Simulation summary

N in-diffusion at Si-terminated IrSi(011) (lattice parameters ordered b < a < c, most weakly bound atom from the N adlayer of 5.1 atoms nm⁻² (4 per cell), remaining adatoms untouched on the surface, moving from its lowest-energy site at 0–2.15 Å depth to its lowest-energy site at 2.15–4.3 Å depth) was studied in RPBE + harmonic transition-state theory on rescaled rev-vdW-DF2 geometries and vibrations (remark: not checked against measurements; the layer reconstructs the surface, and other reconstructions may be lower; a whole plane shifted sideways, so it may depend on the slab's size; metastable, as a structure with another adatom moved lies lower), where its log10 of the rate constant in s⁻¹ (200 °C) equals -3.5, its log10 of the rate constant in s⁻¹ (300 °C) equals -0.6 and its log10 of the rate constant in s⁻¹ (400 °C) equals 1.5.
Within harmonic transition-state theory on optB88-vdW//rev-vdW-DF2, the reaction Ni(EtCp)2* → Ni(EtCp)* + (EtCp)* on Ni/Si-terminated NiSi(111) precovered with 5.2 Cl per nm² (slab cell with a surface area of 1.54 nm²) (remark: the same calculation in rev-vdW-DF2 missed its lab check on clean surfaces' barriers; the layer rearranges into a higher form than its reference, and a lower one may exist; the search may have missed a lower arrangement of the layer; a lower path may have been missed; any barrier to entering the layer is left out; DFT didn't follow the whole path; the saddle is mainly another motion than the bond's breaking; may be too fast, as any rise to the separated fragments isn't counted) is found to have a log10 of the reaction probability per collision from the gas (300 °C, if the layer doesn't block it) of -4.7.
Within r2SCAN on r2SCAN+rVV10 geometries, a surface N atom (bonded to 3 H and Al; donating an H bond to Br, donating an H bond to N; 0.1 Å above the adsorbate-free surface's top heavy atom) beside reacted HBr (split into Br (with no bond to the surface) and H (on N)) on AlN(10-10) with one NH2 adsorbed at each top-layer Al site and one H at each top-layer N site (adsorbate coverage of 1.08 per nm²) (remark: other products may be lower) is found to have a Bader charge of N (ground state) of -1.51 e and a Bader charge of N (with the core hole, counting its charge) of -1.42 e.
Si3Ge (P-4m2) doped with nitrogen to 2.5×10²⁰ cm⁻³ (0.694% of the silicon sites) (ordered alloy, neutral dopant array, 4 Si nearest neighbours, unrelaxed cell (undoped r2SCAN lattice), site symmetry m, SOC off) was studied in r²SCAN (remark: not checked against measurements), where its shift of the valence band edge on doping (aligned at the host's cores) equals -0.008 eV, its spectral weight kept by the valence band edge equals 95 %, its share of the valence band edge on N equals 0.7 %, its spin splitting of the valence band edge (minority minus majority) equals -0.010 eV, its shift of the conduction band edge on doping (aligned at the host's cores) equals 0.008 eV and its spectral weight kept by the conduction band edge equals 99 %.
An O atom (bonded to 3 In and 1 Zn at 1.97 to 2.27 Å) in a-InZnO (In:Zn = 2:1) (pristine structure from quench run 4) was studied in r²SCAN (remark: such values missed their lab check; a learned potential made the glass), where its quadrupole coupling C_Q of ¹⁷O equals -2.15 MHz and its field-gradient asymmetry η equals 0.64.
Within HSE06 on r2SCAN+rVV10 geometries, lanthanum-doped rocksalt ZnO, dopant site fraction 8.33%, compensating cation-vacancy site fraction 4.17% (relaxed lattice parameters and positions (zero stress), one Zn42La4O48 SQS, no configurational averaging) (remark: not checked against measurements) is found to have a highest filled level relative to the wurtzite phase's (aligned at the anions) of 0.07 eV and a lowest empty level relative to the wurtzite phase's (aligned at the anions) of 0.25 eV.
Within GGA-PBEsol, an adsorbed Co monomer on Rh(111) stretched biaxially by 3% is found to have a distance to the nearest Rh atom (at its lowest site) of 2.30 Å, a height above the clean surface's outermost atom (at its lowest site) of 1.52 Å, a Bader charge (at its lowest site) of 0.29 e, a magnitude of its Hirshfeld spin moment (at its lowest site) of 2.12 μB and an energy in the hcp hollow less that in the fcc hollow of -0.154 eV.
The point defect Si_Al in normal spinel magnesium aluminium oxide was studied in HSE06 (remark: this charge state isn't settled), where its distance from the Si atom to its nearest neighbour, O (charge +1) equals 1.81 Å, its displacement of the Si atom from the lattice site (charge +1) equals 0.00 Å, its distance from the Si atom to its nearest neighbour, O (charge -1) equals 1.83 Å and its displacement of the Si atom from the lattice site (charge -1) equals 0.04 Å.
The point defect P_O in rutile tin(IV) oxide was studied in r2SCAN with HSE06 band edges (remark: an unsure finite-size correction; the host's gap may be too narrow; this method missed its lab check), where its transition level above valence band (+7/+5) equals 0.78 eV and its transition level below conduction band (+7/+5) equals 2.07 eV.
The V_O–Ge_Al center in α-aluminum(III) oxide (overall spin moment 1 μB when the defect charge is 0, 0 μB when it is -1) was studied in HSE06, where its transition level above valence band (0/-1) equals 5.99 eV and its transition level below conduction band (0/-1) equals 2.12 eV.
The Ti_Hf–In_Hf center in monoclinic hafnium(IV) oxide in P2_1/c, #14 (charge 0, spin 1/2, about C1 symmetry, nucleus: Ti with 7 O at 1.89 to 2.27 Å, part of the defect, 2.05 Å from the atom with the most spin) was studied in r2SCAN on HSE06 geometries (remark: transition-metal guests' couplings missed their lab check; a lower, rearranged state exists; much of the isotropic part may be the PAW potential's error; the orbital term is left out, and may be large; in a test radical the isotropic part was over 25% off the all-electron value), where its isotropic ⁴⁷Ti hyperfine coupling a equals 5.53 MHz.
Within r2SCAN on r2SCAN+rVV10 geometries, the reaction Si-O + H2 → Si-H + H-O of one molecule with one Si-O bond in borosilicate glass with four B to 15 Si (modelled as Si30B8O72) (lowest found in a search over such bonds) (remark: barely checked against measurements; the glass is a bond-switching model; probably about 0.2 eV too low, to judge by coupled cluster on molecules) is found to have a transition-state energy (relative to the free gas and the empty glass) of 2.20 eV.